DFT results

Within r²SCAN+rVV10, trigonal Cs$_2$VF$_6$ (P-3m1, No. 164) (remark: the magnetic order is undecided) is found to have a maximum local magnetic moment of 0.77 μ_B, a μ$_{0M}$ of 0.07 T and an E(lowest non-FM order) − E(FM) of 0.0 meV per magnetic atom.
orthorhombic ScCoSi$_3$ (Cmmm, No. 65) was studied in r²SCAN, where its calculated density equals 4.15 g/cm³, its decomposition energy ΔE$_d$ (compound minus competing phases) equals 19 meV per atom, its cohesive energy per atom equals 5.12 eV per atom and its D(E$_F$) equals 0.42 per eV per atom.
Within r²SCAN+D4, rhombohedral IrTe$_6$Cl$_3$ (R-3c, No. 167) is found to have a ΔH$_f$ of -0.45 eV per atom.
AlPO4·2H2O (P21/c) was studied in HSE06, where its theoretical band gap equals 7.64 eV.
Within r²SCAN, RbZnScF6 (P4/nmm) is found to have a net spin moment of 0.00 μ_B/atom.
Within r²SCAN, CaIr2Be2 (I4/mmm) is found to have a calculated density of 9.25 g/cm³, a cohesive energy per atom of 5.31 eV per atom and a D(E$_F$) of 0.29 per eV per atom.
Rb2Sc2SnSe5 (P21/m) was studied in HSE06, where its theoretical lowest direct bandgap equals 1.97 eV.
Within r²SCAN+rVV10, orthorhombic RhC$_4$N$_3$ (Fmmm, No. 69) is found to have a theoretical smallest direct bandgap minus fundamental bandgap of an isolated layer of 0.00 eV, an isolated-layer ionization energy IE (work function if metallic) of 4.71 eV, a vacuum level offset ΔE$_{vac}$ between the two sides of an isolated layer of 0.00 eV, a theoretical band gap increase from bulk to freestanding monolayer of 0.16 eV and a total magnetic moment per area of an isolated single layer of 0 μB per nm².